Computed values

Calculations on [Fe(NH₂OH)₂(H₂O)₄]²⁺ in aqueous solution (octahedral, quintet, ligand bound by 1 O on N and 1 amine N, protonated at O on N and amine N; ligand, in any protonation state: hydroxylamine) with ωB97M-V/SMD//B3LYP-D4 with no outer waters yield a q_IAO(Fe) of 1.41 e, an average IAO charge per NH₂OH ligand of 0.11 e, an average intrinsic atomic orbital (IAO) charge per coordinated water molecule of 0.09 e, a most positive H atomic charge (IAO) of 0.437 e and a spin population at the Fe center of 3.77.